Calculations on orthorhombic Mo-Ru-Ni compound Mo2RuNi (Cmmm) with PBEsol yield a bulk modulus of 283 GPa.